Calculated properties

| Formula | Symmetry | Theory | Result |
|---|---|---|---|
| SnBi | I-4m2, #119 | r2SCAN+rVV10 | PDOS(E<sub>F</sub>) of tin 5s orbitals per eV per atom of Sn 0.11; PDOS(E<sub>F</sub>) of tin 5p orbitals per eV per atom of Sn 0.38; PDOS(E<sub>F</sub>) of bismuth 6s orbitals per eV per atom of Bi 0.043; PDOS(E<sub>F</sub>) of bismuth 6p orbitals per eV per atom of Bi 0.49 |
| Ca<sub>2</sub>CuAg | P4/mmm, #123 | r2SCAN meta-GGA | PDOS(E<sub>F</sub>) of calcium 3d orbitals per eV per atom of Ca 0.81; PDOS(E<sub>F</sub>) of copper 3d orbitals per eV per atom of Cu 0.063; PDOS(E<sub>F</sub>) of silver 4d orbitals per eV per atom of Ag 0.031 |
| Ti4InGaN2 | P-6m2 | r2SCAN meta-GGA | PDOS(E<sub>F</sub>) of titanium 3d orbitals per eV per atom of Ti 0.78; PDOS(E<sub>F</sub>) of indium 5s orbitals per eV per atom of In 0.007; PDOS(E<sub>F</sub>) of indium 5p orbitals per eV per atom of In 0.091; PDOS(E<sub>F</sub>) of gallium 4s orbitals per eV per atom of Ga 0.010; PDOS(E<sub>F</sub>) of gallium 4p orbitals per eV per atom of Ga 0.16; PDOS(E<sub>F</sub>) of nitrogen 2p orbitals per eV per atom of N 0.033 |
| La<sub>6</sub>SbAs<sub>3</sub>S<sub>2</sub> | C2/m, #12 | r2SCAN+rVV10 | PDOS(E<sub>F</sub>) of lanthanum 5d orbitals per eV per atom of La 0.48; PDOS(E<sub>F</sub>) of lanthanum 4f orbitals per eV per atom of La 0.075; PDOS(E<sub>F</sub>) of antimony 5s orbitals per eV per atom of Sb 0.002; PDOS(E<sub>F</sub>) of antimony 5p orbitals per eV per atom of Sb 0.10; PDOS(E<sub>F</sub>) of arsenic 4s orbitals per eV per atom of As 0.001; PDOS(E<sub>F</sub>) of arsenic 4p orbitals per eV per atom of As 0.069 |
| Ba<sub>2</sub>RhPtIn<sub>4</sub> | Amm2, #38 | r2SCAN meta-GGA | PDOS(E<sub>F</sub>) of barium 5d orbitals per eV per atom of Ba 0.37; PDOS(E<sub>F</sub>) of rhodium 4d orbitals per eV per atom of Rh 0.49; PDOS(E<sub>F</sub>) of platinum 5d orbitals per eV per atom of Pt 0.19; PDOS(E<sub>F</sub>) of indium 5s orbitals per eV per atom of In 0.060; PDOS(E<sub>F</sub>) of indium 5p orbitals per eV per atom of In 0.42 |
| La3YAl2 | Pmc21 | r2SCAN meta-GGA | PDOS(E<sub>F</sub>) of lanthanum 5d orbitals per eV per atom of La 1.05; PDOS(E<sub>F</sub>) of lanthanum 4f orbitals per eV per atom of La 0.12; PDOS(E<sub>F</sub>) of yttrium 4d orbitals per eV per atom of Y 0.92; PDOS(E<sub>F</sub>) of aluminum 3p orbitals per eV per atom of Al 0.40 |
| Ta<sub>4</sub>SiB | P4/mcc, #124 | r2SCAN meta-GGA | PDOS(E<sub>F</sub>) of tantalum 5d orbitals per eV per atom of Ta 0.44; PDOS(E<sub>F</sub>) of silicon 3p orbitals per eV per atom of Si 0.052; PDOS(E<sub>F</sub>) of boron 2p orbitals per eV per atom of B 0.066 |
| Mg<sub>2</sub>Ni<sub>7</sub>P<sub>4</sub> | Pmn2<sub>1</sub>, #31 | r2SCAN meta-GGA | PDOS(E<sub>F</sub>) of nickel 3d orbitals per eV per atom of Ni 0.58; PDOS(E<sub>F</sub>) of phosphorus 3p orbitals per eV per atom of P 0.41 |